First-principles data

clean TiN (100) facet, GaCl3 adsorbed on a full inhibitor layer of butanethiol (bound by BuSH → C4H9S* + ½ H2; 5.6 per nm²), less one molecule per cell,, 1.78 nm² cell; transition-state theory on r2SCAN+rVV10 (remark: not checked against measurements; the reference layer relaxed to a lower form; with estimated vibrations); Ea(molecular desorption, 250 °C) in the Arrhenius rate law: 0.41 eV; lg(A/s⁻¹) for desorption of the undissociated molecule, T = 250 °C: 16.2; log10 of the molecular desorption rate constant in s⁻¹ at 150 °C: 11.3; log10 of the molecular desorption rate constant in s⁻¹ at 250 °C: 12.3; log10 of the molecular desorption rate constant in s⁻¹ at 350 °C: 12.9
amorphous HfO2 with 6.7 OH per nm², carrying the product of O-H* + Mo(NtBu)2(NMe2)2 → O-Mo(NtBu)2(NMe2)* + HNMe2, reaction Mo(NtBu)2(NMe2)* + H2 → MoH(NtBu)(NHtBu)(NMe2)*, 2.39 nm² cell; optB88-vdW//r2SCAN+rVV10 (remark: not checked against measurements; one patch of a glass that a learned potential made; other bonds change too; the reference surface relaxed to a lower form); reaction barrier from the adsorbed state: 1.42 eV; transition-state level, with the zero of energy at the separated reactants: 1.32 eV; energy change of reaction from isolated reactants to adsorbed products: 0.07 eV
bare W(110) surface, reaction [C8H18O3P]H* + HfCl4 → [C8H18O3P]HfCl3* + HCl at a full inhibitor layer of octylphosphonic acid (bound by OctPO3H2 → PC8H18O3* + ½ H2; 5.4 per nm²), 1.48 nm² cell; r2SCAN+rVV10 (remark: not checked against measurements; from a constrained structure, not a true saddle); transition-state level, with the zero of energy at the separated reactants: 3.90 eV; reaction barrier from the adsorbed state: 4.37 eV
amorphous SiO₂ with 4.1×10¹⁴ OH/cm², reaction Ru(tmm)(CO)3 → Ru(tmm)(CO)2* + CO (Ru(tmm)(CO)3 = tricarbonyl(trimethylenemethane)ruthenium) at a full inhibitor layer of octylphosphonic acid (bound by OctPO3H2 + OH* → PC8H18O3* + H2O; 4.1 per nm²), 1.45 nm² cell; optB88-vdW//r2SCAN+rVV10 (remark: not checked against measurements; from a constrained structure, not a true saddle; one patch of a glass that a learned potential made; the slab has a lower form); transition-state level, with the zero of energy at the separated reactants: 5.76 eV; reaction barrier from the adsorbed state: 6.54 eV; TS energy on the inhibited surface relative to that on the uninhibited surface, each at its best site: 5.05 eV
Ru(0001) + (2×2)-O_hcp at θ = 1/4, reaction [C6H5N]* + Hf(NMe2)4 → NMe2* + [C6H5N]Hf(NMe2)3 (Hf(NMe2)4 = tetrakis(dimethylamido)hafnium) at a full inhibitor layer of aniline (bound by aniline → C6H6N* + ½ H2; 4.0 per nm²), less one molecule per cell,, 1.76 nm² cell; optB88-vdW//r2SCAN+rVV10 (remark: not checked against measurements; what leaves is a radical); reaction energy from the separated reactants to the separated products: 1.90 eV